PBEsol run on Ba-Mg-Au compound BaMg₂Au₂ in No. 139, uniaxial strain ε = +0.75% along [001] finished: density of states N(E) averaged over approximately EF ± 0.2 eV = 0.481 states/eV per atom, energy relative to the unstrained structure = 0.146 meV atom⁻¹, tension-positive uniaxial stress = 0.337 GPa
r²SCAN run on Ba-Zn-Pb compound Ba₂Zn₂Pb in No. 15 finished: Debye temperature (elastic) = 147.2 K
WC run on CuGe2SSe2 in P3m1 (remark: doubtful: it includes the strain energy of another functional's geometry) finished: ΔEf = -0.2 eV per atom
HSE06 run on Fe-Co-Pt compound FeCo₄Pt in No. 191 finished: calculated Eg = 0.0 eV
MACE-MPA-0 (machine-learned potential) run on barium cadmium sulfide Ba₂CdS₃ in No. 62 finished: ΔEf = -1.6 eV per atom
PET-OMat-S (machine-learned potential) run on RbSbV₂O₆ in No. 121 finished: lowest zone-centre optic mode frequency (negative when imaginary) = -473.4 cm^-1
LDA run on titanium molybdenum selenide TiMoSe₄ in No. 35 (remark: doubtful: it includes the strain energy of another functional's geometry) finished: ΔEf = -0.8 eV per atom
PBEsol run on Ta₄B₃P in No. 166 finished: ΔEf = -0.7 eV per atom